{"formula": "cleavage of the Si–O bond of Si(OSiH3)2(CH3)–OSiH3, a molecular model of a low-κ organosilicate dielectric, by HF together with H3PO4 in water", "case": "3 further explicit waters, etchant at 1 mol/L, its parts already together, associative path", "xc": "ωB97M-V/SMD//B3LYP-D4", "remark": "this method missed its lab check", "electronic energy of the reactant complex relative to the isolated reactants [kJ mol⁻¹]": -37.0, "TS1 electronic energy relative to infinitely separated reactants (Si-F bond forming, H transferring) [kJ mol⁻¹]": 3.7, "electronic energy of intermediate 1 (adduct) referenced to the infinitely separated reactants [kJ mol⁻¹]": -5.3, "electronic energy change from the isolated reactants to transition state 2 (2 transfers of hydrogen) [kJ mol⁻¹]": -0.9, "INT2 (adduct) electronic energy relative to infinitely separated reactants [kJ mol⁻¹]": -22.4, "electronic energy change from the separated reactants to transition state 3 (Si-O bond dissociation) [kJ mol⁻¹]": -22.1}
{"formula": "cleavage of the Si–O bond by HF in water for the Si(OSiH3)2(OCH3)-OSiH3 cluster model of SiO2", "case": "3 further explicit waters, etchant at 1 mol/L, associative path", "xc": "ωB97M-V/SMD//B3LYP-D4", "remark": "this method missed its lab check", "electronic energy of the reactant complex relative to the isolated reactants [kJ mol⁻¹]": -30.9, "TS1 electronic energy relative to infinitely separated reactants (Si-F bond forming, H transferring) [kJ mol⁻¹]": 0.5, "electronic energy of intermediate 1 (adduct) referenced to the infinitely separated reactants [kJ mol⁻¹]": -21.1, "ΔE_elec of the H-transfer transition state TS2 vs. separated reactants [kJ mol⁻¹]": -18.2, "INT2 (adduct) electronic energy relative to infinitely separated reactants [kJ mol⁻¹]": -25.8, "electronic energy change from the separated reactants to transition state 3 (Si-O bond dissociation) [kJ mol⁻¹]": -23.7}
{"formula": "Si–Si oxidation by HO2⁻(aq) in silicon modeled as the Si(SiH3)2(OH)-SiH3 cluster", "case": "4 further explicit waters, etchant at 1 mol/L, multistep oxidation", "xc": "ωB97M-V/SMD//B3LYP-D4", "remark": "this method missed its lab check", "electronic energy of the reactant complex relative to the isolated reactants [kJ mol⁻¹]": -73.9, "relative electronic energy of TS1 (Si–O bond forming, separated reactants = 0) [kJ mol⁻¹]": -43.7, "electronic energy ΔE of the addition intermediate referenced to the free reactants [kJ mol⁻¹]": -66.6, "electronic energy of the second transition state relative to the separated reactants (Si-O forms, Si-Si breaks, O-O breaks and H transfer) [kJ/mol]": -45.3, "electronic energy of the post-reaction complex with respect to the separated reactants [kJ mol⁻¹]": -588.1}
{"formula": "aqueous cleavage of the Si-O bond of SiF2-O in the ring SiF2O(SiH2O)4 (a cluster model of SiO2) by HF with H3O⁺", "case": "3 further explicit waters, etchant at 1 mol/L, its parts already together, associative path", "xc": "ωB97M-V/SMD//B3LYP-D4", "remark": "this method missed its lab check", "electronic energy of the reactant complex relative to the isolated reactants [kJ mol⁻¹]": -33.5, "TS1 electronic energy relative to infinitely separated reactants (Si-F bond forming, H transferring) [kJ mol⁻¹]": -23.5, "electronic energy of intermediate 1 (adduct) referenced to the infinitely separated reactants [kJ mol⁻¹]": -56.2, "ΔE_elec of the H-transfer transition state TS2 vs. separated reactants [kJ mol⁻¹]": -30.0, "INT2 (adduct) electronic energy relative to infinitely separated reactants [kJ mol⁻¹]": -30.7, "electronic energy change from the separated reactants to transition state 3 (Si-O bond dissociation) [kJ mol⁻¹]": -31.0}
{"formula": "aqueous-phase Ge–H bond breaking by the HF2⁻ ion in Ge(GeH3)2F-H (a molecular model of germanium)", "case": "3 further explicit waters, etchant at 1 mol/L, associative path", "xc": "ωB97M-V/SMD//B3LYP-D4", "remark": "this method missed its lab check", "electronic energy of the reactant complex relative to the isolated reactants [kJ mol⁻¹]": -27.4, "electronic energy ΔE of the addition intermediate referenced to the free reactants [kJ mol⁻¹]": -39.2, "electronic energy of TS2 (Ge–H bond cleavage and H transfer) relative to separated reactants [kJ mol⁻¹]": 60.9, "electronic energy of the post-reaction complex with respect to the separated reactants [kJ mol⁻¹]": -48.6}
{"formula": "the aqueous cleavage of the Al-O bond of AlF2(H2O)-OAl(OH)2(H2O) (a cluster model of Al2O3) by HF", "case": "3 further explicit waters, etchant at 1 mol/L, a path on which the metal first binds the new group", "xc": "ωB97M-V/SMD//B3LYP-D4", "remark": "this method missed its lab check; includes the metal's uptake of water; the metal may hold too few waters; forms with a further bridge, which can be much lower, were left out", "electronic energy of the reactant complex relative to the isolated reactants [kJ mol⁻¹]": -85.8, "TS1 electronic energy relative to infinitely separated reactants (Al-F bond forming, H transferring) [kJ mol⁻¹]": -79.2, "reaction intermediate electronic energy (bond not yet cleaved, incoming non-water group coordinated to the metal, zero at infinitely separated reactants) [kJ mol⁻¹]": -109.0, "electronic energy of TS2 (Al-O bond cleavage) relative to the separated reactants [kJ mol⁻¹]": -87.3, "electronic energy of the post-reaction complex with respect to the separated reactants [kJ mol⁻¹]": -105.2}
{"formula": "H2O2-mediated Nb–O bond scission in the Nb2O5 model cluster NbO(OH)2-ONbO(OH)2 in water without cleavage of the etchant's O–O bond", "case": "3 further explicit waters, etchant at 1 mol/L, a path on which the metal first binds the new group", "xc": "ωB97M-V/SMD//B3LYP-D4", "remark": "this method missed its lab check; includes the metal's uptake of water; the metal may hold too few waters; forms with a further bridge, which can be much lower, were left out", "electronic energy of the reactant complex relative to the isolated reactants [kJ mol⁻¹]": -72.5, "relative electronic energy of TS1 (Nb–O bond forming, separated reactants = 0) [kJ mol⁻¹]": -77.1, "electronic energy ΔE of intermediate 1 (bond unbroken, new ligand other than H₂O on the metal centre) with respect to the free reactants [kJ mol⁻¹]": -91.6, "ΔE_elec of the H-transfer transition state TS2 vs. separated reactants [kJ mol⁻¹]": -72.5, "electronic energy of IM2 (uncleaved, with a new non-water group attached to the metal) relative to the sum of the isolated reactant energies [kJ mol⁻¹]": -82.5, "electronic energy of the third transition state relative to the separated reactants (Nb-O forms and H transfer) [kJ/mol]": -88.0}
{"formula": "Si nitride Si-N scission by H3PO4 (Si(OH)3-NHSi(OH)3 cluster, aqueous phase)", "case": "3 further explicit waters, etchant at 1 mol/L, associative path", "xc": "ωB97M-V/SMD//B3LYP-D4", "remark": "this method missed its lab check", "electronic energy of the reactant complex relative to the isolated reactants [kJ mol⁻¹]": -59.4, "relative electronic energy of TS1 (Si–O bond forming, separated reactants = 0) [kJ mol⁻¹]": -49.5, "electronic energy ΔE of the addition intermediate referenced to the free reactants [kJ mol⁻¹]": -72.4, "electronic energy of TS2 (Si-N bond cleavage) relative to the separated reactants [kJ mol⁻¹]": -57.5, "electronic energy of the post-reaction complex with respect to the separated reactants [kJ mol⁻¹]": -128.5}
{"formula": "Si-O bond breaking by H3PO4 in the water-solvated Si(CH3)2(OH)-OSi(OH)3 cluster model of a low-permittivity organosilicate", "case": "3 further explicit waters, etchant at 1 mol/L, direct path with no adduct", "xc": "ωB97M-V/SMD//B3LYP-D4", "remark": "this method missed its lab check; a structure keeps a stray imaginary mode", "electronic energy of the reactant complex relative to the isolated reactants [kJ mol⁻¹]": -67.4}
{"formula": "the aqueous cleavage of the Si-H bond of Si(SiH3)(PH2)(OH)-H (a cluster model of silicon with phosphorus) by HF2⁻", "case": "3 further explicit waters, etchant at 1 mol/L, associative path", "xc": "ωB97M-V/SMD//B3LYP-D4", "remark": "this method missed its lab check", "electronic energy of the reactant complex relative to the isolated reactants [kJ mol⁻¹]": -36.8, "relative electronic energy of TS1 (Si–F bond forming, separated reactants = 0) [kJ mol⁻¹]": -12.2, "electronic energy ΔE of the addition intermediate referenced to the free reactants [kJ mol⁻¹]": -26.9, "electronic energy of TS2 (Si–H bond cleavage and H transfer) relative to separated reactants [kJ mol⁻¹]": 1.8, "electronic energy of the post-reaction complex with respect to the separated reactants [kJ mol⁻¹]": -126.6}
{"formula": "reaction of H3O⁺(aq) with the Ga2O3 model cluster GaF2(H2O)-OGa(OH)2(H2O) that hydrolyzes the Ga–O bond", "case": "3 further explicit waters, etchant at 1 mol/L, hydrolysis", "xc": "ωB97M-V/SMD//B3LYP-D4", "remark": "this method missed its lab check; includes the metal's uptake of water; the metal may hold too few waters; forms with a further bridge, which can be much lower, were left out", "electronic energy of the reactant complex relative to the isolated reactants [kJ mol⁻¹]": -116.2, "classical barrier height for Ga–O bond rupture relative to separated reactants [kJ mol⁻¹]": -77.0, "electronic energy of the post-reaction complex with respect to the separated reactants [kJ mol⁻¹]": -90.9}
{"formula": "breaking of the silicon-silicon bond in Si(SiH3)2(OH)-SiH3 (a molecular model of silicon) by liquid water", "case": "4 further explicit waters, in pure water, associative path", "xc": "ωB97M-V/SMD//B3LYP-D4", "remark": "this method missed its lab check", "electronic energy of the reactant complex relative to the isolated reactants [kJ mol⁻¹]": -39.7, "electronic energy of TS1 (Si–O bond formation and 2 H transfers) relative to the separated reactants [kJ mol⁻¹]": 39.1, "electronic energy of intermediate 1 (adduct) referenced to the infinitely separated reactants [kJ mol⁻¹]": 29.1, "ΔE_elec of the H-transfer transition state TS2 vs. separated reactants [kJ mol⁻¹]": 42.2, "INT2 (adduct) electronic energy relative to infinitely separated reactants [kJ mol⁻¹]": 35.9, "electronic energy of the third transition state relative to the separated reactants (Si-Si breaks and H transfer) [kJ/mol]": 51.9}